Simulation summary

Calculations on Zr2TiZn3 (space group P4/mmm) with r2SCAN yield a calculated band gap of 0.00 eV. Calculations on Ti6GaSb (space group Amm2) with r2SCAN yield a volume of 17.1 Å³/atom.